First-principles data

Q: What does HSEsol give for the (001) surface of NiWO4 [P2/c] (4.9 Å film) (remark: not the ground state)?
A: The magnetization M is 0.33 Bohr magnetons per atom.

Q: What does r2SCAN+rVV10 give for TiV₃O₈ [C2/m]?
A: The magnetization M is 0.25 Bohr magnetons per atom.